CaCdHg₆S₈ in P4̄2m; DFT (LDA); E_f: -0.53 eV/atom
CuSbPBr in P3m1; MACE-MPA-0+D3(BJ) (machine-learned potential); E_f: -0.17 eV/atom
β-Ge₃N₄ in P6₃/m; DFT (PBE); E_f: 0.00 eV/atom [expt.: Ge3N4 (phase not stated): formation enthalpy -15.1 kcal/mol (298 K)]
ScNbO₄ in P2₁; DFT (PBEsol) (remark: doubtful: it includes the strain energy of another functional's geometry); E_f: -3.15 eV/atom